Computed values

[r²SCAN+rVV10] clean W(110) surface, full inhibitor layer of 3-hexyne (bound by hexyne → C6H9* + ½ H2), 3.4 molecules per nm² in a 1.48 nm² surface cell: largest opening diameter after removal of the most weakly bound molecule = 3.5 angstrom, fractional surface coverage by the molecules' van der Waals spheres = 0.96, maximum pinhole diameter = 1.0 angstrom, mean height of the topmost atoms of the molecules above the surface = 4.8 angstrom
[r²SCAN+rVV10] OH-terminated amorphous HfO₂ (6.7 OH nm⁻²), full inhibitor layer of benzotriazole (bound by benzotriazole + OH* → C6H4N3* + H2O), 4.2 molecules per nm² in a 1.19 nm² surface cell (remark: one patch of a glass that a learned potential made): largest opening diameter after removal of the most weakly bound molecule = 1.6 angstrom, fractional surface coverage by the molecules' van der Waals spheres = 0.95, maximum pinhole diameter = 1.5 angstrom, mean height of the topmost atoms of the molecules above the surface = 4.6 angstrom